Computed values

r2SCAN meta-GGA predicts that Bi$_{2}$Ni$_{2}$Pr in P4/nmm, no. 129 has an interband imaginary permittivity ε″ at 3 eV of 13 and an interband imaginary permittivity ε″ at 5 eV of 12.
r2SCAN meta-GGA predicts that Sn2AsP in Amm2 has an interband imaginary permittivity ε″ at 3 eV of 22 and an interband imaginary permittivity ε″ at 5 eV of 9.0.
r2SCAN meta-GGA gives CoCr$_{3}$Ir$_{4}$ in I4/mmm, no. 139 a logarithmic derivative of the magnetic moment with respect to volume of 1.64 and a hydrostatic bulk modulus of 247 GPa.
r2SCAN meta-GGA predicts that MnRh$_{3}$V$_{2}$ in Cmmm, no. 65 has an interband imaginary permittivity ε″ at 3 eV of 27 and an interband imaginary permittivity ε″ at 5 eV of 8.0.
r2SCAN meta-GGA predicts that YIr2AlB in Cmcm has a plasma frequency ω$_{p}$ of 3.45 eV, a r.m.s. Fermi speed of 4.39 ×10⁵ m/s, a ρ$_{0λ}$ product of 19.7 ×10⁻¹⁶ Ω m², a lowest plasma frequency ω$_{p}$ of 2.65 eV, a largest intraband plasma frequency of 3.80 eV and a resistivity–mean free path product along the best axis of 16.0 ×10⁻¹⁶ Ω m².
r2SCAN+rVV10 gives BiPtTe in P3m1, no. 156 a position of the reflectivity dip of 660 nm and a reflectivity at the bottom of the spectral dip of 56 %.
r2SCAN+rVV10 gives Se$_{3}$TeW$_{2}$ in P3m1, no. 156 a shear modulus μ of 37.2 GPa, a Young modulus of 89.4 GPa, a negative ratio of transverse to axial strain of 0.20, a density of 9.29 g/cm3, a hydrostatic bulk modulus of 39.0 GPa and a universal anisotropy index (5G_V/G$_{R}$ + K$_{V}$/K$_{R}$ − 6) of 3.7.
r2SCAN meta-GGA gives SrLa2Ni2 in P4/mbm a mean atoms-in-molecules (AIM) basin volume for Sr of 25.0 Å3, a mean atoms-in-molecules (AIM) basin volume for La of 27.7 Å3 and a mean atoms-in-molecules (AIM) basin volume for Ni of 26.2 Å3.
r2SCAN+rVV10 shifted to the HSE06 gap predicts that Cl$_{4}$LiTl in C2/m, no. 12 has a long-wavelength index of refraction of 1.93, an optical dielectric constant of 3.73, a n at 589 nm of 2.00, a long-wavelength birefringence of 0.130, a refractive-index anisotropy at 589 nm of 0.147 and a V-number of 18.
r2SCAN shifted to the HSE06 gap predicts that AlBiS$_{5}$Sr$_{2}$ in Cmc2$_{1}$, no. 36 has a direct optical absorption onset E$_{onset}$ at 1 μm⁻¹ of 3.02 eV, a calculated absorption onset energy minus bandgap of 0.19 eV, a direct optical absorption onset E$_{onset}$ at 10 μm⁻¹ of 3.61 eV, an α$_{dir}$(589 nm) of 0.00 per μm and a photovoltaic efficiency limit of a 0.5 μm film from direct optical transitions of 4.0 %.
HSE06 hybrid DFT predicts that TlBiCdCl6 in P-31c has a calculated minimum direct band gap of 4.32 eV, a calculated energy gap including spin-orbit interaction of 3.20 eV and a calculated minimum vertical band gap in the presence of SOC of 3.20 eV.
r2SCAN meta-GGA gives the 119Sn Mössbauer spectrum of La$_{2}$Pd$_{3}$RhSn$_{4}$ in P-4m2, no. 115 an average Mössbauer isomer shift (IS) referenced to CaSnO$_{3}$ or SnO$_{2}$ of 1.73 mm/s.